[LDA] bilayer of α-In2Se3-type Al2Se3 (fourfold side up) on α-In2Se3-type Al2Se3 (fourfold side down) in AbBcA AcBbA stacking, stacking notation starts at the bottom, capitals mark anions (remark: not checked against measurements): energy referenced to the AbBcA BaCcB stacking order = 58.06 meV per unit cell, d_int (distance between the layers' facing atomic planes) = 3.835 Å